Relaxed structures from a DFT study of these cases:
- C on O's site with added H near the interface of amorphous Al2O3 on amorphous In3GaZn2O8
- C on O's site near the interface of amorphous Al2O3 on amorphous In3GaZn2O8

They can include metastable forms and reference structures, such as a clean host or a free molecule. Learned potentials proposed many of the starting structures, and made any amorphous part.

A periodic cell (Al52CGa10HIn30O157Zn20, charge +2, net moment 1 μB), relaxed in r2SCAN:
271
Lattice="11 0 0 0 11 0 0 0 26.1985" pbc="T T T"
O 0.322 10.054 0.216
O 7.553 9.468 0.269
In 8.235 3.472 0.487
O 5.568 7.17 0.647
In 2.581 3.77 0.662
Zn 6.909 0.215 0.831
Zn 3.584 0.371 0.781
O 9.256 5.129 1.058
Ga 5.761 5.282 1.053
In 3.491 7.479 1.094
In 9.41 9.115 1.108
O 6.002 3.169 1.188
O 1.337 7.722 1.155
O 3.883 5.24 1.418
In 0.116 6.014 1.423
Zn 0.079 2.442 1.638
O 3.288 9.694 1.735
O 9.222 2.233 1.814
O 3.317 2.059 1.92
Zn 1.353 9.718 1.944
O 1.077 3.994 2.289
O 9.481 7.467 2.395
O 5.875 0.114 2.481
O 0.881 0.807 2.6
Zn 8.5 5.711 2.749
O 8.894 10.512 2.659
O 6.564 5.627 2.773
In 5.349 2.127 2.852
O 4.005 7.303 3.163
Zn 4.173 5.239 3.397
Ga 2.361 1.564 3.471
In 4.38 9.536 3.524
Ga 10.37 0.116 3.579
O 0.611 6.508 3.64
O 0.252 9.429 3.589
Zn 8.98 2.696 3.655
O 7.219 1.979 3.952
O 9.55 4.502 4.106
Ga 10.223 7.732 4.098
O 4.744 3.582 4.24
In 7.347 10.738 4.229
O 3.64 0.463 4.272
Zn 2.376 7.181 4.273
O 6.204 8.982 4.285
In 0.72 4.458 4.362
In 6.432 6.925 4.54
O 10.145 1.487 4.776
O 2.665 5.35 4.825
O 1.825 2.615 4.898
O 8.554 7.125 4.986
O 3.036 8.799 5.197
Zn 1.245 9.47 5.272
In 6.498 2.816 5.7
O 6.886 4.93 5.729
O 8.893 10.223 5.7
O 10.894 8.085 5.856
Zn 4.391 0.548 6.04
In 3.367 3.899 6.023
O 6.409 0.541 6.06
In 8.967 5.032 6.076
O 5.2 6.96 6.248
Zn 1.34 1.605 6.559
O 0.161 4.754 6.589
In 9.485 0.954 6.747
O 4.659 2.413 6.656
O 0.975 10.709 6.672
O 8.395 2.908 6.817
In 8.866 8.438 6.841
Zn 0.402 6.636 7.062
In 3.987 8.364 7.095
Zn 5.87 5.508 7.294
O 2.227 3.023 7.607
O 9.34 6.464 7.596
O 4.292 10.446 7.666
O 1.857 7.808 7.79
O 7.104 8.833 7.955
Ga 0.89 9.451 8.029
O 10.981 1.734 8.084
O 4.195 4.802 8.093
In 6.473 10.875 8.092
O 8.427 0.655 8.617
In 0.449 3.749 8.572
O 10.185 9.018 8.575
In 4.052 2.675 8.676
In 7.799 2.852 8.854
O 6.834 4.844 8.926
O 5.943 1.804 9.046
Zn 8.526 5.798 9.197
O 4.303 8.154 9.224
Zn 1.056 0.934 9.645
O 9.534 4.114 9.579
O 1.665 10.046 9.573
Zn 2.367 7.516 9.693
In 3.766 10.324 9.84
In 6.524 8.259 9.862
O 2.97 1.406 9.982
In 4.883 5.32 10.019
Ga 10.169 8.177 10.251
O 6.022 10.282 10.257
O 8.508 7.314 10.391
O 1.457 3.905 10.472
O 0.601 7.059 10.545
In 9.044 0.324 10.608
O 4.5 3.417 10.773
O 10.704 1.567 10.937
O 7.907 2.12 10.984
O 3.245 6.345 11.027
Zn 5.924 2.035 11.061
O 6.049 6.602 11.14
Ga 2.79 2.866 11.425
O 9.818 9.579 11.415
In 9.291 3.553 11.593
In 1.471 5.542 11.848
O 3.736 9.578 11.834
Zn 7.9 6.718 12.216
In 4.489 7.59 12.233
O 2.072 1.328 12.418
Zn 5.622 10.374 12.366
O 5.404 1.21 12.694
O 6.248 8.623 12.738
Ga 0.197 1.536 12.767
O 8.165 4.849 12.765
O 2.678 4.075 12.896
O 10.666 3.284 13.123
O 9.886 0.382 13.317
Ga 9.936 9.41 13.348
O 8.779 7.883 13.491
O 0.378 5.886 13.633
In 2.554 9.707 13.626
C 2.377 0.954 13.766
O 3.351 7.684 13.891
O 0.629 8.745 13.863
H 3.314 1.412 14.092
O 5.817 3.714 14.153
Zn 4.018 4.253 14.18
Ga 6.115 1.826 14.265
Al 7.596 4.209 14.351
Al 10.825 4.423 14.449
O 1.282 1.464 14.511
O 7.891 2.381 14.477
In 7.179 8.644 14.605
O 6.526 10.627 14.735
Al 0.659 7.213 14.773
O 9.314 9.8 15.171
In 9.128 0.892 15.289
O 9.325 4.496 15.383
O 7.215 5.678 15.397
O 4.058 5.7 15.69
Al 3.605 7.608 15.713
O 3.064 9.395 15.732
O 0.911 4.183 15.819
O 1.922 6.8 15.912
O 10.275 7.167 15.915
O 5.607 7.677 15.912
O 5.354 1.527 16.009
Al 1.347 2.407 16.101
O 3.111 3.331 16.114
Al 8.784 6.18 16.202
Al 6.195 0.023 16.412
O 10.448 2.152 16.446
Al 2.417 5.087 16.367
Al 5.701 5.825 16.36
Al 9.823 8.805 16.504
Al 1.962 10.332 16.637
O 8.155 8.031 16.743
O 2.052 1.029 16.945
O 7.87 0.281 16.958
Al 4.56 2.783 16.972
O 0.356 9.644 17.04
Al 9.516 3.523 17.186
O 5.645 4.167 17.222
O 5.496 9.75 17.409
Al 6.514 8.166 17.506
O 8.796 5.168 17.697
O 7.912 2.842 17.772
O 3.756 7.662 17.782
O 6.484 6.348 18.005
Al 7.136 4.441 18.159
O 2.305 5.226 18.167
O 2.619 10.165 18.333
Al 7.854 1.214 18.434
Al 4.105 9.268 18.38
O 4.17 2.016 18.498
Al 2.511 1.163 18.783
O 1.416 2.61 18.792
Al 2.609 6.842 18.847
Al 0.815 9.581 18.823
O 10.183 3.48 18.96
O 6.396 0.581 19.19
Al 1.133 4.328 19.225
O 1.265 7.922 19.157
O 6.776 8.505 19.258
O 10.108 9.093 19.306
O 9.302 0.914 19.402
O 0.784 0.236 19.545
Al 10.863 1.875 19.499
O 0.035 5.703 19.47
Al 7.153 6.778 19.727
Al 9.376 4.997 19.835
O 7.416 4.697 19.899
Al 10.602 7.396 19.924
Al 5.022 1.532 20.026
O 8.88 6.775 19.982
O 4.484 9.313 20.153
Al 6.324 9.96 20.324
Al 9.423 10.37 20.296
O 3.39 6.688 20.438
O 3.281 0.889 20.461
O 1.869 4.278 20.911
O 5.881 6.369 20.901
O 5.871 2.803 21.013
O 7.916 10.212 21.086
O 0.406 1.939 21.244
Al 4.771 7.738 21.27
O 5.498 0.333 21.404
Al 6.091 4.61 21.358
Al 0.925 0.222 21.491
O 2.01 9.797 21.514
Al 3.739 10.457 21.506
O 9.785 4.604 21.554
O 0.062 7.437 21.631
Al 2.929 5.505 21.658
O 10.378 10.43 21.744
O 6.119 8.764 21.956
Al 1.348 3.083 22.122
O 4.333 4.576 22.233
Al 6.479 1.635 22.352
Al 1.624 8.148 22.391
Al 0.032 5.743 22.489
O 3.566 8.208 22.551
O 8.141 2.273 22.703
Al 7.488 9.56 22.679
O 7.141 4.837 22.847
O 1.813 6.294 22.763
O 2.739 2.429 23.041
Al 8.789 4.096 22.956
O 0.567 4.046 23.321
O 3.917 10.871 23.318
O 0.999 0.449 23.405
Al 10.384 9.992 23.438
O 8.924 8.892 23.479
O 6.948 0.064 23.559
Al 4.126 3.405 23.551
O 5.554 2.369 23.719
O 9.733 5.866 23.721
Al 2.622 0.867 23.899
O 0.697 8.818 23.858
O 4.953 6.402 24.115
Al 4.102 7.881 24.2
Al 8.567 1.566 24.296
Al 6.512 5.74 24.258
Al 9.2 7.361 24.422
Al 5.358 10.778 24.37
O 9.81 0.321 24.57
O 9.304 3.354 24.608
O 5.35 9.068 24.813
O 7.509 7.1 24.854
Al 0.034 3.835 24.975
O 3.996 3.381 25.331
O 2.775 8.041 25.33
Al 0.492 0.597 25.379
O 2.304 0.613 25.569
Al 5.674 2.572 25.622
O 6.575 4.586 25.604
Al 0.98 8.392 25.623
O 7.454 1.763 25.684
O 10.231 7.745 25.797
Al 6.525 8.209 25.839
O 5.164 0.745 25.852
O 0.399 2.316 25.872
O 1.001 4.938 25.961

A periodic cell (Al52CGa10HIn30O157Zn20, charge +1), relaxed in r2SCAN:
271
Lattice="11 0 0 0 11 0 0 0 26.1985" pbc="T T T"
O 0.343 10.068 0.212
O 7.546 9.48 0.251
In 8.225 3.54 0.425
In 2.549 3.762 0.643
O 5.523 7.149 0.592
Zn 3.605 0.36 0.808
Zn 7.006 0.257 0.877
O 9.222 5.211 0.986
Ga 5.718 5.268 1.055
In 3.466 7.465 1.112
In 9.405 9.122 1.09
O 5.974 3.208 1.167
O 1.324 7.736 1.164
O 3.842 5.233 1.418
In 0.095 6.032 1.428
Zn 0.045 2.449 1.63
O 9.179 2.263 1.718
O 3.269 9.682 1.737
O 3.28 2.069 1.909
Zn 1.337 9.736 1.969
O 1.021 4.019 2.264
O 5.843 0.135 2.436
O 9.437 7.51 2.407
O 8.828 10.568 2.535
O 0.854 0.814 2.553
O 6.529 5.66 2.738
Zn 8.457 5.756 2.701
In 5.31 2.139 2.809
O 3.951 7.283 3.169
Zn 4.109 5.222 3.419
Ga 10.3 0.13 3.494
Ga 2.322 1.572 3.463
Zn 8.858 2.777 3.537
O 0.561 6.546 3.616
O 0.212 9.472 3.61
In 4.285 9.491 3.567
O 7.152 2.009 3.928
O 9.437 4.551 4.007
Ga 10.18 7.763 4.12
O 3.563 0.424 4.246
O 4.698 3.567 4.201
O 6.154 8.959 4.202
In 7.255 10.739 4.154
In 0.635 4.472 4.324
Zn 2.305 7.162 4.281
In 6.407 6.922 4.546
O 10.036 1.547 4.585
O 2.637 5.331 4.813
O 1.761 2.621 4.864
O 8.528 7.175 5.007
O 2.931 8.768 5.19
Zn 1.161 9.531 5.352
O 8.85 10.213 5.543
In 6.313 2.923 5.619
O 6.843 5.04 5.653
O 10.834 8.147 5.892
Zn 4.305 0.542 6.027
O 6.347 0.543 5.974
In 8.946 5.051 6.056
In 3.153 3.929 6.16
O 5.146 6.976 6.243
O 0.092 4.889 6.318
In 9.149 1.098 6.454
Zn 1.18 1.633 6.501
O 4.514 2.41 6.591
O 8.129 3.013 6.734
In 8.86 8.469 6.832
O 1.182 10.708 6.828
Zn 0.376 6.621 7.059
In 3.882 8.303 7.094
Zn 5.863 5.531 7.286
O 10.611 2.038 7.479
O 9.35 6.495 7.645
O 4.3 10.331 7.566
O 2.114 2.899 7.696
O 1.78 7.826 7.832
O 4.171 4.768 8.03
O 7.16 8.808 7.988
In 6.41 10.822 7.993
Ga 0.92 9.534 8.187
O 8.337 0.617 8.354
In 3.99 2.606 8.665
In 7.765 2.833 8.835
O 10.157 9.246 8.767
O 5.937 1.78 8.906
O 6.82 4.883 8.888
In 0.357 3.139 9.02
Zn 8.615 5.675 9.235
O 4.372 8.089 9.223
O 9.427 3.933 9.692
Zn 2.26 7.565 9.76
O 1.782 9.717 9.82
In 3.926 10.148 9.827
O 3.254 1.089 9.859
In 6.559 8.239 9.915
In 4.816 5.289 9.988
In 9.255 0.136 10.132
O 6.038 10.281 10.194
O 10.794 1.461 10.319
O 1.814 3.924 10.277
Ga 10.136 8.143 10.31
O 8.495 7.277 10.398
Zn 1.469 0.583 10.504
O 0.495 6.98 10.54
O 4.602 3.333 10.696
Zn 5.916 1.68 10.909
O 7.923 1.723 10.852
O 3.184 6.383 10.989
O 6.015 6.542 11.125
Ga 2.954 2.98 11.511
O 9.84 9.594 11.507
In 9.244 2.985 11.79
In 1.367 5.421 11.756
O 3.685 9.573 12.03
O 2.003 1.537 12.095
Zn 7.877 6.453 12.112
In 4.448 7.578 12.205
O 10.961 3.85 12.423
O 8.047 4.609 12.605
O 6.236 8.632 12.605
O 5.321 1.296 12.71
Zn 5.565 10.417 12.773
O 2.818 4.232 12.854
O 10.001 1.48 13.294
Ga 9.897 9.074 13.291
Ga 0.81 1.896 13.469
O 8.689 7.664 13.491
In 2.392 9.933 13.579
O 0.558 5.976 13.689
O 0.665 8.669 13.823
Zn 4.016 5.033 14.045
O 3.712 7.029 13.999
Al 10.861 4.435 14.08
Ga 5.824 2.197 14.21
O 5.682 4.044 14.191
Al 7.558 4.295 14.279
H 2.985 1.322 14.381
O 7.643 2.495 14.522
In 7.015 8.418 14.547
C 2.03 0.819 14.565
O 6.33 10.39 14.671
O 0.855 3.237 14.822
Al 0.727 7.208 14.862
O 9.482 10.022 14.855
O 9.395 4.595 15.03
In 9.12 1.149 15.178
O 7.264 5.748 15.399
O 2.954 9.147 15.573
Al 3.641 7.461 15.8
O 5.225 1.575 15.93
O 10.219 7.296 15.855
O 1.788 0.89 16.018
Al 8.95 6.031 16.017
O 1.901 6.699 16.04
O 5.579 7.628 15.991
O 4.051 5.638 16.098
Al 6.151 0.061 16.256
Al 9.727 8.976 16.276
Al 1.175 2.617 16.495
O 2.921 3.35 16.489
Al 5.768 5.782 16.459
Al 1.926 10.212 16.46
O 8.069 8.422 16.604
O 10.366 2.051 16.685
Al 2.381 5.075 16.704
O 7.821 0.397 16.779
Al 4.517 2.818 17.03
O 0.3 9.649 16.999
O 0.596 4.296 17.164
O 5.761 4.092 17.288
Al 9.799 3.577 17.421
O 5.498 9.841 17.372
Al 6.532 8.258 17.483
O 8.885 5.149 17.574
O 3.726 7.812 17.848
O 8.094 2.854 17.901
O 6.602 6.381 18.003
O 2.694 10.449 18.086
Al 7.279 4.401 18.161
Al 7.923 1.185 18.35
Al 4.121 9.419 18.365
O 4.189 1.928 18.536
O 1.409 2.324 18.54
O 2.493 5.317 18.462
Al 0.669 9.579 18.763
Al 2.594 1.08 19.004
Al 1.038 4.386 19.045
Al 2.666 6.97 18.963
O 6.492 0.577 19.209
O 10.279 3.461 19.226
O 1.289 8.024 19.206
O 6.789 8.543 19.249
O 9.353 0.823 19.36
O 10.058 9.078 19.355
Al 10.896 1.78 19.499
O 0.001 5.766 19.502
O 0.848 0.129 19.611
Al 7.173 6.81 19.708
O 7.497 4.705 19.908
Al 5.118 1.51 20.047
Al 9.402 5.023 19.994
Al 10.591 7.424 19.983
O 8.873 6.797 20.084
O 4.488 9.378 20.145
Al 6.354 9.974 20.33
Al 9.418 10.353 20.354
O 3.406 6.783 20.549
O 3.346 0.875 20.586
O 1.839 4.234 20.829
O 5.902 6.37 20.873
O 5.925 2.807 21.011
O 7.925 10.211 21.141
O 0.484 1.885 21.219
Al 6.121 4.618 21.337
Al 4.8 7.727 21.326
O 5.562 0.333 21.434
Al 0.94 0.18 21.564
Al 2.913 5.455 21.592
O 2.035 9.796 21.587
Al 3.777 10.397 21.603
O 9.807 4.628 21.664
O 0.082 7.444 21.682
O 10.377 10.427 21.8
O 6.134 8.764 21.965
Al 1.358 3.085 22.09
O 4.338 4.559 22.178
Al 6.5 1.645 22.368
Al 1.658 8.148 22.417
Al 0.07 5.751 22.557
O 3.61 8.318 22.587
O 8.161 2.264 22.72
Al 7.487 9.558 22.721
O 7.157 4.844 22.843
O 1.865 6.282 22.752
O 2.751 2.438 23.022
Al 8.778 4.064 22.993
O 0.618 4.041 23.326
O 1.02 0.462 23.448
O 3.959 10.915 23.367
Al 4.131 3.419 23.526
O 8.921 8.877 23.512
Al 10.379 9.966 23.488
O 6.981 0.073 23.607
O 5.567 2.393 23.713
O 9.802 5.867 23.819
Al 2.649 0.905 23.926
O 0.71 8.812 23.882
O 4.967 6.433 24.007
Al 6.507 5.756 24.24
Al 4.118 7.902 24.222
Al 8.555 1.529 24.314
Al 5.386 10.8 24.425
Al 9.204 7.353 24.465
O 9.82 0.316 24.597
O 9.319 3.347 24.614
O 5.364 9.082 24.827
O 7.506 7.098 24.866
Al 0.044 3.866 24.97
O 3.982 3.401 25.305
O 2.781 8.029 25.339
Al 0.52 0.615 25.388
O 2.329 0.639 25.593
Al 5.66 2.592 25.616
O 6.544 4.595 25.571
Al 0.992 8.407 25.645
O 7.445 1.785 25.684
O 10.234 7.774 25.819
O 5.164 0.781 25.873
O 0.433 2.345 25.864
Al 6.523 8.212 25.856
O 1 4.975 25.954

A periodic cell (Al52CGa10HIn30O157Zn20, charge -1), relaxed in r2SCAN:
271
Lattice="11 0 0 0 11 0 0 0 26.1985" pbc="T T T"
O 0.34 10.07 0.218
O 7.549 9.474 0.267
In 8.286 3.51 0.35
In 2.559 3.74 0.657
O 5.577 7.146 0.719
Zn 6.93 0.237 0.815
Zn 3.616 0.324 0.763
O 9.233 5.176 1.034
Ga 5.743 5.244 1.062
In 3.479 7.439 1.112
In 9.408 9.121 1.093
O 5.97 3.179 1.159
O 1.316 7.741 1.198
O 3.86 5.207 1.433
In 0.086 6.038 1.412
Zn 0.053 2.4 1.62
O 9.185 2.236 1.7
O 3.279 9.672 1.74
O 3.294 2.021 1.912
Zn 1.346 9.724 1.965
O 1.046 3.95 2.276
O 5.848 0.102 2.433
O 9.425 7.5 2.415
O 0.865 0.78 2.578
O 8.856 10.531 2.581
Zn 8.46 5.716 2.723
In 5.324 2.114 2.795
O 6.531 5.591 2.783
O 3.944 7.262 3.174
Zn 4.135 5.193 3.428
Ga 10.324 0.093 3.532
Ga 2.343 1.538 3.471
Zn 8.866 2.733 3.514
O 0.559 6.5 3.607
O 0.239 9.437 3.631
In 4.296 9.458 3.56
O 7.159 1.971 3.928
O 9.445 4.499 4.022
Ga 10.193 7.732 4.111
In 7.275 10.707 4.146
O 4.706 3.523 4.21
O 6.16 8.931 4.225
O 3.566 0.377 4.267
In 0.647 4.426 4.31
Zn 2.301 7.121 4.265
In 6.43 6.886 4.55
O 10.045 1.523 4.604
O 2.647 5.29 4.811
O 1.779 2.575 4.886
O 8.547 7.132 5.01
O 2.93 8.724 5.193
Zn 1.174 9.498 5.372
In 6.323 2.886 5.617
O 8.875 10.181 5.554
O 6.873 4.994 5.67
O 10.856 8.094 5.887
Zn 4.334 0.496 6.033
O 6.372 0.503 5.982
In 8.973 4.989 6.066
In 3.15 3.889 6.172
O 5.123 6.884 6.198
O 0.123 4.85 6.305
In 9.177 1.056 6.478
Zn 1.179 1.61 6.527
O 4.522 2.368 6.597
O 8.13 2.955 6.745
In 8.898 8.417 6.823
O 1.149 10.679 6.849
Zn 0.397 6.572 7.063
In 3.883 8.225 7.066
Zn 5.871 5.485 7.287
O 10.612 2.057 7.492
O 4.329 10.255 7.551
O 2.127 2.855 7.733
O 9.377 6.433 7.652
O 1.78 7.785 7.845
O 7.16 8.716 7.91
O 4.164 4.728 8.019
In 6.457 10.751 7.986
Ga 0.915 9.496 8.208
O 8.377 0.555 8.383
In 4.008 2.542 8.67
In 7.769 2.785 8.84
O 10.156 9.165 8.752
O 5.954 1.711 8.91
O 6.813 4.849 8.893
In 0.379 3.07 9.09
O 4.41 7.95 9.144
Zn 8.627 5.604 9.232
O 9.426 3.866 9.696
Zn 2.219 7.555 9.792
In 6.554 8.12 9.828
O 1.803 9.657 9.826
In 3.975 10.053 9.78
O 3.31 1.003 9.862
In 4.733 5.294 9.977
O 6.103 10.155 10.137
In 9.26 0.125 10.205
O 10.891 1.345 10.329
O 1.791 3.927 10.343
Ga 10.091 8.08 10.297
O 8.461 7.19 10.397
Zn 1.581 0.52 10.612
O 0.468 6.947 10.57
O 4.589 3.316 10.655
Zn 5.914 1.68 10.903
O 7.932 1.71 10.859
O 3.15 6.414 11.036
O 5.969 6.5 11.135
Ga 2.961 3.007 11.537
O 9.746 9.505 11.504
In 9.188 3.039 11.832
In 1.356 5.457 11.87
O 3.773 9.483 11.871
Zn 7.784 6.378 12.134
O 2.115 1.545 12.193
In 4.478 7.471 12.311
O 10.784 4.149 12.39
O 7.854 4.523 12.591
O 5.313 1.216 12.652
O 6.22 8.559 12.723
Zn 5.514 10.336 12.722
O 2.951 4.328 12.793
O 9.978 1.582 13.248
Ga 9.84 8.852 13.255
In 2.33 9.492 13.38
Ga 0.846 1.49 13.511
O 8.617 7.488 13.519
O 0.525 8.186 13.565
O 3.349 7.719 14.002
Al 10.925 4.225 14.131
O 0.95 5.615 14.102
Ga 5.872 1.997 14.198
O 5.62 3.841 14.244
Al 7.459 4.196 14.283
Zn 3.785 4.398 14.423
H 0.216 10.34 14.367
C 1.16 10.859 14.406
O 7.662 2.407 14.495
In 7.109 8.554 14.602
O 6.365 10.532 14.642
O 0.959 2.928 14.689
O 9.336 9.87 14.781
Al 0.703 7.079 14.936
O 9.407 4.509 14.988
In 9.166 1.105 15.153
O 7.222 5.677 15.355
Al 3.6 7.608 15.796
O 4.013 5.785 15.864
Al 8.926 5.973 15.912
O 10.169 7.265 15.853
O 5.581 7.698 15.923
O 5.242 1.577 15.956
O 3.142 9.422 16.035
O 1.895 6.937 16.204
Al 1.726 10.553 16.211
Al 6.216 0.112 16.277
O 3.003 3.541 16.277
Al 9.719 8.965 16.325
Al 1.219 2.638 16.447
Al 5.728 5.869 16.398
O 10.385 2.093 16.65
O 8.032 8.472 16.627
Al 2.329 5.226 16.7
O 7.897 0.408 16.783
O 2.036 1.135 16.917
Al 4.53 2.879 16.973
O 0.654 4.313 17.05
O 0.242 9.728 16.98
O 5.705 4.206 17.236
Al 9.782 3.604 17.399
O 5.542 9.902 17.361
O 8.882 5.183 17.5
Al 6.478 8.286 17.503
Al 3.88 9.47 17.661
O 8.028 2.913 17.804
O 3.916 7.745 17.871
O 6.603 6.43 17.957
Al 7.257 4.492 18.105
Al 7.936 1.266 18.331
O 2.59 10.303 18.414
O 4.172 2.073 18.477
O 2.543 5.368 18.451
Al 0.832 9.654 18.733
Al 2.523 1.153 18.776
O 1.413 2.597 18.874
Al 2.765 7.032 18.994
O 6.451 0.685 19.115
Al 1.137 4.399 19.114
O 1.316 8.004 19.146
O 10.15 3.498 19.193
O 6.835 8.6 19.223
O 10.148 9.12 19.332
O 9.275 0.896 19.43
O 0.029 5.749 19.482
O 0.739 0.248 19.617
Al 10.855 1.881 19.596
Al 7.205 6.874 19.682
O 7.493 4.785 19.86
Al 10.667 7.452 19.917
Al 5.05 1.622 19.984
Al 9.412 5.055 19.98
O 8.918 6.837 20.029
Al 6.327 10.118 20.141
Al 9.399 10.343 20.315
O 4.665 9.38 20.408
O 3.357 0.955 20.465
O 3.421 6.838 20.605
O 5.92 6.463 20.85
O 5.878 2.954 20.94
O 1.853 4.336 20.918
O 7.862 10.088 21.08
O 0.4 1.94 21.331
Al 6.119 4.737 21.318
O 5.644 0.489 21.394
Al 4.841 7.843 21.412
Al 0.895 0.214 21.514
Al 3.766 10.511 21.48
O 0.134 7.462 21.636
O 2.041 9.854 21.573
O 9.799 4.648 21.66
Al 2.921 5.55 21.675
O 10.33 10.453 21.791
Al 1.372 3.124 22.108
O 4.349 4.648 22.245
Al 6.46 1.834 22.266
Al 1.684 8.168 22.425
O 6.138 8.54 22.449
Al 0.076 5.781 22.542
O 8.133 2.279 22.736
O 3.547 8.244 22.675
Al 7.509 9.493 22.705
O 7.156 4.885 22.844
O 1.835 6.308 22.835
O 2.762 2.442 23.029
Al 8.792 4.098 23.019
O 0.627 4.067 23.346
O 3.993 10.925 23.288
O 1.008 0.444 23.452
Al 4.12 3.461 23.544
O 8.967 8.873 23.511
Al 10.406 9.967 23.464
O 7.054 0.008 23.668
O 5.573 2.449 23.692
O 9.795 5.918 23.782
Al 2.658 0.872 23.883
O 0.724 8.819 23.893
Al 8.384 1.294 24.234
Al 6.511 5.771 24.267
O 4.926 6.376 24.253
Al 4.11 7.881 24.272
Al 5.393 10.739 24.372
Al 9.2 7.372 24.471
O 9.806 0.293 24.589
O 9.334 3.442 24.634
O 7.513 7.102 24.921
Al 0.059 3.855 24.973
O 5.261 9.095 24.998
Al 0.519 0.606 25.349
O 3.984 3.391 25.323
O 2.759 8.001 25.388
O 2.342 0.604 25.557
Al 5.667 2.59 25.599
O 6.582 4.581 25.588
O 7.438 1.766 25.665
Al 0.991 8.402 25.652
O 5.167 0.77 25.816
O 10.241 7.755 25.839
O 0.455 2.328 25.862
Al 6.502 8.201 25.896
O 1.006 4.957 25.985
